crystal, space group, system, method, work function Φ [eV]
tetragonal BiInTaO6 (bismuth indium tantalum oxide), No. 102, "(100)-oriented surface, terminated by O over 2 O", DFT-r2SCAN, 7.12
cubic intermetallic Li23Sr6 (100) surface, No. 225, terminated by half a plane of Li over 4 Li and Sr, DFT-r2SCAN, 2.92
LaPd2SbP, P4/nmm, "(001) surface, ending in half a plane of Sb over La", DFT-r2SCAN, 4.41
rhombohedral intermetallic Ca2MnPt3 (01-12) surface, No. 166, terminated by MnPt over Ca, DFT-r2SCAN, 3.83
Ca2MgIr4Ge3, P-4m2, "(100) surface, ending in CaIr2Ge2 over CaMgIr2Ge", DFT-r2SCAN, 4.07
hexagonal intermetallic YMgTl (10-10) surface, No. 189, terminated by Mg over YMgTl, DFT-r2SCAN, 3.41
L21 LaAg2In (100) surface, -, terminated by half a plane of Ag over LaIn, DFT-r2SCAN, 3.74
orthorhombic TmNiGe (thulium nickel germanide), No. 62, "(001)-oriented surface, terminated by Tm over NiGe", DFT-r2SCAN, 3.04
tetragonal Ba2Sb (barium antimonide), No. 139, "(101)-oriented surface, terminated by Ba over Sb", r2SCAN+rVV10, 2.23
tetragonal YTiGe (yttrium titanium germanide), No. 139, "(103)-oriented surface, terminated by Ge over Y2Ti", DFT-r2SCAN, 4.07
Zr3Al, Pm-3m, "(111) surface, ending in Zr3Al over Zr3Al", DFT-r2SCAN, 4.11
orthorhombic TiRuO4 (titanium ruthenium oxide), No. 65, "(110)-oriented surface, terminated by O over Ru", DFT-r2SCAN, 5.59